Computed values

- Pd on N's site in free-standing monolayer h-BN: r²SCAN+rVV10 with spin–orbit coupling (remark: such values missed their lab check) transition level above valence band (+1/0) 1.79 eV, transition level relative to the vacuum level (+1/0) -4.25 eV, transition level above valence band (0/-1) 4.47 eV, transition level relative to the vacuum level (0/-1) -1.57 eV
- Se-doped ZnO (P63mc, 6.25% of O sites substituted, 2.6×10²¹ cm⁻³), periodic array of neutral dopants, at the undoped r2SCAN lattice, site symmetry 3m: r2SCAN meta-GGA (remark: not checked against measurements) mean nearest-neighbor distance of Se 2.281 Å, shortest nearest-neighbor distance of Se 2.267 Å, longest nearest-neighbor distance of Se 2.324 Å, displacement of Se from the lattice site 0.15 Å, mean nearest-neighbor distance of the replaced atom in the undoped host 1.973 Å
- low-density amorphous InGaZnO4 (5.24 g/cm³), O atom (bonded to 1 In, 1 Ga and 1 Zn; 3.15 Å from the defect) at an O vacancy (charge 0; the missing O was bonded to 1 In, 1 Ga and 1 Zn; nearest metals Zn at 1.6 Å, Ga at 1.8 Å, In at 2.5 Å, Zn at 2.6 Å and In at 3.1 Å): LAK on r²SCAN geometries (remark: such values missed their lab check; a learned potential made the glass) quadrupole coupling C_Q of ¹⁷O 4.96 MHz
- wurtzite AlN containing 16.7 at.% dysprosium relative to total cations, stress-free, one quasi-random Al40Dy8N48 cell: r2SCAN meta-GGA (remark: the same calculation in r2SCAN+rVV10 missed its lab check) electromechanical coupling kt² 8.4 %